Simulation summary

| Crystal | Symmetry | Method | Remark | Result |
|---|---|---|---|---|
| C₁₀H₈ClNO₂S | P1̄ | HSE06+D3 | doubtful | m_h* (harmonic average over directions) 6.043 m0 |
| ordered SnSe₁.₂₅S₀.₇₅ | Pm | r²SCAN+D3(BJ) | - | m_h* (harmonic average over directions) 0.604 m0; Voigt–Reuss–Hill shear modulus 20.19 GPa; VRH-averaged elastic modulus E 50.07 GPa; isotropic Poisson ratio (VRH) 0.240 |